[r2SCAN+rVV10//rev-vdW-DF2] the reaction CH3NHC* → CH3NC* + H* on Mo(110) (remark: the same calculation in rev-vdW-DF2 missed its lab check): Ea from the adsorbed reactant = 1.04 eV
[optB88-vdW//rev-vdW-DF2] the reaction Cu(acac)2* → Cu(CH3C(O)CHC(CH2)O)(acac)* + H* on Al-terminated θ-CuAl2(001), acac: acetylacetonate (remark: the same calculation in rev-vdW-DF2 missed its lab check; it probably has a faster way to split): transition-state energy relative to the gas-phase reactant = -3.79 eV
[PBEsol on HSE06 geometries] monoclinic HfO2 (space group P21/c), Ta on Hf's site, charge 0, spin 1/2, about C1 symmetry, nucleus: O with 2 Hf at 2.04 to 2.14 Å and 1 Ta at 2.05 Å, 2.05 Å from the atom with the most spin (remark: the sign means little, as η is near 1): nuclear quadrupole coupling constant of ¹⁷O = -1.32 MHz
[DFT-r2SCAN] amorphous InGaZnO_x (In/Ga/Zn molar ratio 3/1/2), O atom (bonded to 1 In, 2 Ga and 1 Zn; to 1 In, 1 Ga and 1 Zn without the defect; 2.70 Å from the defect) at interstitial H (charge -1; as H on metal; nearest metals Zn at 1.7 Å, Zn at 1.7 Å, In at 3.0 Å, In at 3.2 Å and Ga at 3.3 Å) (remark: not checked against measurements; a learned potential made the glass; the structure isn't a minimum in HSE06; usually not the lowest form at this charge; includes a lasting rearrangement of the glass; without the cell's charged background, about 0.2 eV higher per unit of positive charge; with the core hole its sign may differ): initial-state contribution to the O 1s binding energy shift from the average over O atoms in the defect-free film = -0.13 eV, change in the atom's initial-state O 1s binding energy on introducing the defect = 0.06 eV
[ωB97X-D3(BJ)] gaseous IrI(CO)⁺, doublet, cation of: carbonyliodoiridium: interatomic distance d(Ir-I) = 2.411 Å, interatomic distance d(Ir-C) = 1.821 Å, C–Ir–I angle = 94 deg
[RPBE] O interstitial segregant at the (112)[1-10] symmetrical tilt grain boundary in C11b-type WSi2, 1 solute atom per 0.82 nm² (remark: not checked against measurements): segregation energy at the most stable site, relative to an interstitial site in bulk WSi2 (negative = favourable) = -1.87 eV
[B2GP-PLYP-D3(BJ)//ωB97X-D3(BJ)] gas-phase dissociation Hf(SiH3)(OMe)3 → Hf(SiH3)(OMe)2 + OCH3 (remark: not checked against measurements): BDE(0 K) = 5.54 eV
[a collision-limit estimate on CCSD(T)//PBE0-D3(BJ) with Lindemann falloff] gas-phase reaction Al(MeCp)I2 → Al(MeCp)I + I (remark: not checked against measurements): log10(k_max / s⁻¹) at 300 °C in 100 Pa N2, with k_max an upper bound on the rate constant = -11.9
[DFT-r2SCAN] Si-decorated (10-11)[1-210] symmetric tilt grain boundary in hcp Ru, occupying Ru lattice sites, 2.53 solutes per nm²: nearest-neighbor Si-Ru distance (shortest) = 2.49 Å, net Bader charge of the Si solute atom = 0.42 e, expansion normal to the boundary relative to the clean boundary = -0.05 Å
[rev-vdW-DF2] Al(N(CH3)2)I2* → AlI2* + N(CH3)2* over the Al/Sc-terminated Al3Sc (111) surface (remark: this method puts whole depositions too far uphill): reaction energy E_rxn, non-interacting separate adsorbates = 0.44 eV
[DD-r2SCAN] diamond (C), B-vacancy complex, lowest formation energy configuration for each q: defect relaxation volume for q = 0 = 1.8 Å^3, minimum dE_f/dε over defect orientations for biaxial tensile strain in the (001) plane, charge state 0 = -130 meV/%, biaxial strain coefficient of the defect formation energy ((001) plane, tensile positive), highest value over all orientations, charge state 0 = -74 meV/%, strain derivative of the defect formation energy for uniaxial stress along [110] (tensile strain positive), charge state 0, minimum over defect orientations = -130 meV/%, rate of change of the formation energy with uniaxial-stress tensile strain along [110], q = 0, highest value over orientations = 1 meV/%
[HSE06 on r2SCAN geometries] amorphous Ga2O3, O atom (bonded to 3 Ga at 1.82 to 1.91 Å), defect-free, quenched sample 4 (remark: such values missed their lab check; a learned potential made the glass): ¹⁷O quadrupolar coupling constant C_Q = 6.85 MHz
[HSE06 on r2SCAN geometries] InGaZnO4 in a low-density amorphous state at 4.75 g/cm³, Zn atom (bonded to 4 O at 1.90 to 2.02 Å), defect-free, melt-quenched sample 2 (remark: such values missed their lab check; a learned potential made the glass): C_Q(⁶⁷Zn) = 22.3 MHz
[transition-state theory on rev-vdW-DF2//r2SCAN+rVV10] a-SiO2 slab with 4.1 surface OH per nm², MoCl5 adsorbed on a full inhibitor layer of 1,3-dimethylimidazol-2-ylidene (bound by IMe + H* → C5H9N2*; 0.7 per nm²), 1.45 nm² periodic slab model (remark: not checked against measurements; one patch of a glass that a learned potential made; the slab has a lower form; with estimated vibrations): Arrhenius activation energy Ea,des for desorption of the intact molecule, T = 400 °C = 1.88 eV, lg(k_des/s⁻¹), molecular desorption, T = 250 °C = -0.4, lg(k_des/s⁻¹), molecular desorption, T = 400 °C = 3.6, lg(k_des/s⁻¹), molecular desorption, T = 550 °C = 6.2
[optB88-vdW//rev-vdW-DF2] dissociation of adsorbed CH3NCH2 into adsorbed CH2NCH2 and H on Ir(111) (remark: not checked against measurements): reaction energy E_rxn, non-interacting separate adsorbates = 0.23 eV
[CCSD(T)//ωB97X-D3(BJ)] PHF + F⁺ + 2e⁻ channel in the electron ionization of gas-phase PHF2 (remark: not checked against measurements): thermochemical threshold at 0 K = 22.52 eV
[r2SCAN+rVV10] Rh(111) clean surface, reaction NMe2* + H* → HNMe2 (ligand's removal by adsorbed hydrogen; following HNMe2 → NMe2* + H*), 0.99 nm² simulation cell (remark: r2SCAN+rVV10's magnetism here may be an artefact): R(H-N) in the transition-state geometry, new bond = 1.64 Å, TS bond length r(H–Rh), shortest of 3 bonds broken in the reaction = 1.89 Å, TS bond length r(H–Rh), longest of 3 bonds broken in the reaction = 2.12 Å, transition-state interatomic distance of the N–Rh bond broken in the reaction, smaller of two values = 2.01 Å, R(N-Rh) in the transition-state geometry, longer of the two bonds broken = 3.66 Å, lower limit of the transition-state imaginary frequency = 1029 cm-1
[r2SCAN+rVV10] monoclinic (P21/c) ZrO2 with Ca on 6.25% of the cation sites and compensating vacancies on 3.12% of the O sites, stress-free, one quasi-random Zr30Ca2O62 cell: effective coordination of Ca atoms = 5.9, mean Ca bond length = 2.265 Å, effective coordination of Zr atoms = 6.5, mean Zr bond length = 2.136 Å, effective coordination of O atoms = 3.4, mean O bond length = 2.142 Å
[DFT-r2SCAN] As_Si at the (114)[1-10] symmetric tilt grain boundary in C11b MoSi2, optimal segregation site, A = 0.81 nm² per solute atom: smallest As-Mo spacing around the As solute = 2.51 Å, smallest As-Si spacing around the As solute = 2.74 Å, net Bader charge of the As solute = -0.55 e, Voronoi volume of the As solute = 14.9 Å^3
[r2SCAN+rVV10] Si(100)-(2×1), with one NH2 and one H on each dimer, and every NH2 on the same side of the row, etch step (*Si)2(*SiH)Si(NH2) + H2O(g) + H2O(g) → (*Si)(*SiH)Si(NH2)(OH) + *SiH + H2O(g) (H2O breaking the Si-Si back bond, with a second H2O as the proton's relay), 1.18 nm² cell: zero-point contribution to the activation barrier measured from the adsorbed reactant = -0.15 eV, zero-point energy correction to the TS energy with respect to the isolated reactants = 0.04 eV, ZPE contribution to E_coads of both molecules before reaction = 0.18 eV, ZPE correction to the reaction energy (separated reactants → separated products) = 0.03 eV
[DFT (LDA)] charge-compensated Gd/Si co-doped polar orthorhombic ZrO2 (Pca2_1) with Gd on 12.5% and Si on 6.25% of cation sites and vacancies on 3.12% of O sites, fully relaxed, single Zr26Gd4Si2O62 SQS (remark: not checked against measurements; the polar phase is strongly distorted): mean high-frequency relative permittivity = 5.21
[rev-vdW-DF2] Pd interstitial within a freestanding 2H-MoS2 monolayer (remark: the same atoms are lower as another defect; such values missed their lab check): (+2/+1) thermodynamic transition level above the valence band edge = -0.34 eV, (+2/+1) thermodynamic transition level below the conduction band edge = 2.07 eV, position of the +2/+1 defect transition level relative to E_vac = -6.50 eV, (+1/0) thermodynamic transition level above the valence band edge = 0.64 eV, (+1/0) thermodynamic transition level below the conduction band edge = 1.08 eV, position of the +1/0 defect transition level relative to E_vac = -5.52 eV
[PBEsol + Boltzmann transport with a constant mean free path] Li2BaMg2Ge2 (space group R-3m), r2SCAN structure (remark: the same calculation in r2SCAN missed its lab check): ordinary RH (B ∥ a, B → 0, 295 K) = -30.6 ×10⁻¹⁰ m³/C, ordinary Hall coefficient R0 in the low-field limit (T = 295 K, H ∥ c, negative for electrons) = 23.8 ×10⁻¹⁰ m³/C, low-field ordinary Hall constant at 295 K, averaged over field directions (positive if hole-like) = -12.5 ×10⁻¹⁰ m³/C
[DFT-r2SCAN] polar orthorhombic (Pca21) Hf0.5Zr0.5O2 with La on 3.12% of the cation sites and Ta on 3.12% of the cation sites, stress-free, one quasi-random Hf15Zr15LaTaO64 cell, uniform polarization reversal with the polar and spacer layers swapping roles (remark: not checked against measurements; another path to the same state is lower): ferroelectric switching barrier = 55.3 meV per formula unit